First-principles data

Q: What does r2SCAN meta-GGA give for Mg$_{8}$Cu$_{2}$AlZn (space group P422) (remark: without LO-TO splitting)?
A: The highest zone-center phonon frequency is 310 cm-1.

Q: What does r2SCAN meta-GGA give for ScZrV$_{2}$Bi$_{2}$ (space group I4mm) (keeping the ScZrV$_{2}$Sb$_{2}$ lattice)?
A: The density of states within about 0.2 eV of the Fermi level is 0.547 states/eV per atom.

Task: estimate the DFT (PBEsol) result for SrPtZn2 (space group R-3m).
Answer: calculated band gap 0.00 eV

Task: estimate the DFT (PBEsol) result for LaTe$_{2}$ (space group C2/m) (ε_[100] = -0.75%, uniaxial) (remark: doubtful).
Answer: mean electronic relative permittivity 14.75 and long-wavelength refractive index (mean over directions) 3.841

Q: What does PET-OMAD-S (machine-learned potential) give for TiZnRhGa (space group I-4m2)?
A: The formation energy is -0.54 eV/atom.

Q: What does DFT (PBEsol) give for InGaSe$_{2}$ (space group Cm)?
A: The volume is 25.7 Å³/atom.

Q: What does DFT (PBEsol) give for AuSn$_{2}$Bi$_{3}$ (space group Cc)?
A: The volume is 36.6 Å³/atom.

Q: What does rMGGAC give for ZrAuLi$_{2}$ (space group Pmm2)?
A: The calculated band gap is 0.00 eV.

Q: What does r2SCAN meta-GGA give for SrGaAlTe$_{2}$S$_{2}$ (space group Pnc2)?
A: The mean distance from S to its 2 nearest neighbours is 2.294 Å.

Task: estimate the PBEsol+D3(BJ) result for MgCd$_{5}$S$_{2}$Te$_{4}$ (space group P3m1) (remark: doubtful: the gap is so narrow that the bands may be crossed or inverted).
Answer: calculated smallest direct gap 0.139 eV

Task: estimate the OFR2 result for Mo6IrAl (space group Pm-3).
Answer: calculated band gap 0.00 eV

Q: What does DSH give for K2Li2PtO4 (space group C2/m) (-0.5% uniaxial strain along [001])?
A: The calculated smallest direct gap is 5.013 eV.